Calculated properties

## La$_{2}$HfTe$_{4}$Se (Pnma)
hybrid DFT (HSE06) results
calculated least direct gap: 1.01 eV
calculated band gap with spin-orbit coupling: 0.80 eV

## Nb$_{4}$CrSi$_{3}$ (I4/mcm)
DFT (r2SCAN) results
volume: 15.3 Å³ per atom

## W4Si11N20 (P-3m1)
hybrid DFT (HSE06) results
calculated band gap: 2.69 eV

## La$_{2}$CuTe (R$\bar{3}$m)
DFT (r2SCAN) results
remark: the magnetic order is undecided
net magnetic moment: 0.00 μB per atom